DFT (PBEsol) gives a B interstitial defect in 4H-SiC (4H polytype, charge state +1) (remark: from a small supercell, whose images affect the defect strongly) a separation between the boron atom and each of its 3 nearest carbon atoms of 1.74 Å, a stretching force constant between boron and each of its 3 nearest carbon atoms of 4.3 eV/Å², a separation between the boron atom and each of its 3 nearest silicon atoms of 2.20 Å, a stretching force constant between boron and each of its 3 nearest silicon atoms of 5.8 eV/Å², a boron–silicon separation for the 4th to 6th closest neighbouring silicon atoms of 2.29 Å and a radial spring constant between boron and the 4th to 6th closest silicon atoms of 1.9 eV/Å².